According to DD-RSH-CAM, a Rh atom occupying an Y lattice site (Rh(Y)) in Al₃YN₄ (Cm, no. 8) (ordered phase of the alloy) (remark: less sure for a partly filled d or f shell; a charge may not be stable) has a (-/2-) charge transition level above the VBM of 4.00 eV and a (-/2-) charge transition level below the CBM of 0.26 eV.
At the ωB97X-D3(BJ) level, gaseous Ti(CH3CH(CH3)O)3(HCOO) shows a molecular dipole moment of 1.84 D.
According to DD-r2SCAN, a vacancy of C in 3C-SiC (F-43m) (net spin 0 μB at charge +2 and 1 μB at charge +1) (remark: such values missed their lab check) has a reorganization energy in charge state +2, from the optimized geometry of charge state +1 of 0.63 eV, a HR factor, q = +2, starting at the q = +1 geometry of 14, a 1D effective phonon energy ħΩ, charge +2, +2/+1 CCD of 42 meV, a reorganization energy in charge state +1, from the optimized geometry of charge state +2 of 0.54 eV, a HR factor, q = +1, starting at the q = +2 geometry of 12 and a 1D effective phonon energy ħΩ, charge +1, +2/+1 CCD of 40 meV.
At the GGA-PBEsol level, Ru (Fm-3m) (in shear on (111) along [-1-12], other stresses relaxed) (remark: past the first instability in r2SCAN) shows a shear stress based on instantaneous area at a shear strain γ of 28% of 32.2 GPa.
According to ωB97M-V//r2SCAN+rVV10, a neutral Pb atom on Si's site in clean Si(001)-2x1, As top layer (2.36 nm² surface cell) (remark: r2SCAN+rVV10 missed its lab check; includes a rearrangement of the surface) has a ΔE_seg (L9 → L3, sub-dimer-row site), <0 favourable of 0.40 eV.
According to r²SCAN, P-doped ZnSe (F-43m, 6.25% of Se sites substituted, 1.4×10²¹ cm⁻³) (non-SOC calculation, ordered array of neutral impurities, host at its undoped r2SCAN lattice constants) (remark: not checked against measurements) has a free-hole-to-acceptor ratio p/NA of 1.
According to PBEsol on HSE06 geometries, a Hg atom occupying a Si lattice site (Hg(Si)) in β-Si₃N₄ (P6₃/m, no. 176) (charge 0, spin 1, about Cs symmetry, nucleus: Si with 4 N at 1.72 to 1.73 Å, 1.73 Å from the atom with the most spin) has a site spin magnetisation (Voronoi-cell integration) of 0.003 electrons.
At the r²SCAN level, interfacial Si at coincident Ir(111)/Ti(0001) (areal solute density 1/1.02 nm⁻², commensurate 16:13 surface cells, θ = 13.9°, ε(Ti) = 2.7%, 2.7%) (remark: this method missed its lab check; an idealized interface, with no sites tried inside the Ti; the interface's composition is only metastable; a lower structure may exist; the conductor would break within itself first) shows a ΔW_sep per solute atom (Rice-Wang), solute on the Ir fracture surface, negative for embrittlement of -0.77 eV and a solute-induced change in work of separation, with the solute on the Ir side after fracture of -0.12 J/m².
At the rev-vdW-DF2//r2SCAN+rVV10 level, the etch step (*Ge)(*GeH)2GeH + HF(g) + H2O(g) → (*GeH)2GeHF + *GeH + H2O(g) (HF breaking the Ge-Ge back bond, with H2O as the proton's relay) on Ge(110), with one H on each top Ge atom (1.36 nm² cell) (remark: r2SCAN+rVV10 missed its lab check on barriers) shows an E(TS) − E(adsorbed reactants) of 1.49 eV, a transition-state energy relative to the separated reactants of 0.83 eV, an Ea,rev (from adsorbed products) of 0.71 eV and an overall energy barrier (largest increase from any state to a subsequent one, including desorption) of 1.49 eV.
According to harmonic transition-state theory on rev-vdW-DF2, the reaction Ni(CO)4* → Ni(CO)3* + CO* on Ni/Si-terminated NiSi(111) precovered with 6.9 CO per nm² (1.16 nm² cell) (remark: this method missed its lab check on clean surfaces' barriers; the surface itself rearranges; the layer rearranges into a higher form than its reference, and a lower one may exist; may be too fast, as any rise to the separated fragments isn't counted) has a 200 °C forward rate constant, log10(k/s⁻¹) of 6.6, a 300 °C forward rate constant, log10(k/s⁻¹) of 7.1, a 400 °C forward rate constant, log10(k/s⁻¹) of 7.5 and a log10 of the probability of reaction per impinging gas molecule at 300 °C, provided the layer does not block it of -5.9.
According to HSE06-D3(BJ)//r2SCAN+rVV10, a neutral Bi atom on As's site in GaAs(111)B-2×2 free of foreign adsorbates (1.66 nm² surface cell) (remark: r2SCAN+rVV10 missed its lab check) has a segregation energy from layer 5 to the adatom position, negative if favorable of -1.10 eV, an E_seg (atomic layer 5 → adatom-bearing site in layer 1, negative = favorable) of -0.25 eV, a segregation energy E(threefold top-layer site) − E(atomic layer 5) of -0.62 eV and a ΔE_seg from the 5th to the 3rd atomic layer (negative favours segregation) of -0.06 eV.
At the one-shot HSE06 on r2SCAN+rVV10 orbitals and geometries level, a polar o-phase (Pca21) HfO₂ (010) film with 2 layers of metal ions and vacuum on both sides (polar axis along c, in-plane lattice parameters relaxed, areas refer to the as-cut cell, clean surfaces) (remark: not checked against measurements; the film left that phase as it relaxed, and what it became depends on the search; the k-mesh can miss a band edge) shows an ionisation potential averaged over the two faces of 9.54 eV, a mean electron affinity of the two faces of 2.63 eV and a computed band gap (counting any surface states) of 6.9 eV.
According to r²SCAN, (100) cleavage through a layer of substitutional Al on Ti sites in TiN (Fm3̄m, no. 225) (Al at 2.79 atoms per nm² = 1 per 4 primitive cells of the plane, no net charge, cut between atomic planes spaced 2.12 Å, Ti+N on both sides, relaxed cleaved surface carrying Al) has a work function φ (of the face with Al) of 2.8 eV.
According to r²SCAN, a Zn atom (bonded to 4 O; 3.60 Å from the defect) at an O vacancy holding two H (charge 0; as two H on metals; the missing O was bonded to 1 Ga and 3 Zn; nearest metals Ga at 1.8 Å, Zn at 2.1 Å, Zn at 2.2 Å, Zn at 3.1 Å and Zn at 3.2 Å) in amorphous Ga-Zn oxide (Ga:Zn = 1:2) (remark: such values missed their lab check; a learned potential made the glass; includes a lasting rearrangement of the glass) has a nuclear quadrupole coupling constant C_Q of ⁶⁷Zn of -17.0 MHz and an asymmetry parameter η of the electric field gradient tensor of 0.34.
According to DD-RSH-CAM, a P atom occupying a Se lattice site (P(Se)) in ordered Mg₀.₂₅Zn₀.₇₅Se (P4̄3m, no. 215) (ordered phase of the alloy) (remark: a further charge may be stable; this method missed its lab check) has a minimum stable charge q_min of -1 e.
According to ωB97X-D3(BJ), gaseous Ti(NEt2)4⁺ (doublet, cation of: tetrakis(diethylamido)titanium) has a zero-point energy of 15.259 eV.
According to GGA-PBEsol, the band of the antisymmetric W-F stretch of F bonded to W (mixed with the Ga-O stretch of OH bonded to Ga and In; 2 modes per cell) at the reacting site after the step O-H* + O-WF5* → (O)2WF4* + HF (earlier: WF6 binds at O-H and loses F as HF) on a-InGaZnO₄ with 6.9 surface OH sites per nm² (cell area 1.2 nm²) (remark: not checked against measurements; one small patch, and a learned potential made the glass; the product may have lower forms) has an IR intensity per cell from the dynamic dipole normal to the surface of 8.4 km/mol.
According to r2SCAN+rVV10//rev-vdW-DF2, HCN adsorbed on Al/Cu-terminated η2-CuAl(001) (axes b < c < a) (remark: the same calculation in rev-vdW-DF2 missed its lab check on binding energies) has a Gibbs adsorption energy within the harmonic approximation at 200 °C and 10 Pa of -0.15 eV, a Gibbs adsorption energy within the harmonic approximation at 300 °C and 10 Pa of 0.10 eV and a Gibbs adsorption energy within the harmonic approximation at 400 °C and 10 Pa of 0.34 eV.
According to HSE06, a Cu atom occupying a Zr lattice site (Cu(Zr)) in monoclinic ZrO₂ (P2₁/c, no. 14) (net magnetization 3 μB (q = +2), 2 μB (q = +1)) (remark: the same atoms are lower as another defect; the spin is unsure; the host itself traps this carrier about as well) has a (2+/+) charge transition level above the VBM of 0.30 eV and a (2+/+) charge transition level below the CBM of 4.99 eV.
According to a mean-field microkinetic model on RPBE//rev-vdW-DF2 (worse than guessing on published processes), thermal RuAl ALD on the Al/Ru-terminated (110) face of RuAl with Ru₃(CO)₁₂ in the first half-cycle and Al(CH₃CH(CH₂)CH₃)3 in the second (doses: 10 Pa for 2 s then 100 Pa for 10 s, with 5 s purges) (remark: this model missed its lab check; growth from the precursor alone may be false; the model has no sink for the precursor's carbon, so any that stays limits growth; unlimited, CVD-like growth from an endless supply of gas, off the film's composition, with solid C favoured; not yet steady) has a net growth per cycle of aluminum at a deposition temperature of 200 °C of 3.1 atoms/nm² and a net growth per cycle of ruthenium at a deposition temperature of 200 °C of 4700 atoms/nm².
At the RPBE on rescaled r2SCAN geometries level, a free-standing 1.32 nm thick (100) film of TaN (Fm-3m) (6 atomic layers) shows a DOS at EF of 0.365 states/(eV atom).
At the RPBE on r2SCAN+rVV10 geometries level, a hexagonal wurtzite Zn₀.₆₇Mg₀.₃₃O(0001) slab between the Al-terminated (001) surfaces of two RhAl electrodes shorted together (thickness 8 cation planes, zigzag-chain ordered alloy (minority cation), CsCl-type RhAl electrodes strained to the film's lattice, monodomain) (remark: the same calculation in HSE06 missed its lab check; the electrode is strained by up to 5.8%; an interface reacted; a band edge is near the Fermi level in r2SCAN+rVV10, so carriers may spill into the film) shows an n-type Schottky barrier with polarisation pointing away from the interface of -0.78 eV, an electron Schottky barrier height with polarization pointing toward the interface of -0.25 eV, a φBp at the interface where P points from the electrode into the film of 2.60 eV and a hole Schottky barrier height with polarization pointing toward the interface of 2.07 eV.
According to HSE06-D3(BJ)//r2SCAN+rVV10, the reaction NH3(g) → NH2* + H* (dissociative adsorption; NH2 goes to the In rest atom and H to the In adatom) at an adatom and the nearest rest atom (bare In and bare In) on clean InN(0001)-2×2 with In adatoms (1.30 nm² cell) (remark: not checked against measurements) has an adsorption energy before reaction (negative if bound) of -1.47 eV.
According to transition-state theory with Eckart tunneling on r2SCAN-D4//ωB97X-D3(BJ), the gas-phase ligand exchange WH2Cp2 + AlI3 → WHCp2I + AlHI2 (remark: not checked against measurements; the pair may be trapped as a complex) has a base-10 logarithm of the limiting high-pressure rate constant k∞ in cm³ molecule⁻¹ s⁻¹ at 100 °C of -21.1, a base-10 logarithm of the limiting high-pressure rate constant k∞ in cm³ molecule⁻¹ s⁻¹ at 200 °C of -20.1, a base-10 logarithm of the limiting high-pressure rate constant k∞ in cm³ molecule⁻¹ s⁻¹ at 300 °C of -19.4 and a base-10 logarithm of the limiting high-pressure rate constant k∞ in cm³ molecule⁻¹ s⁻¹ at 400 °C of -18.9.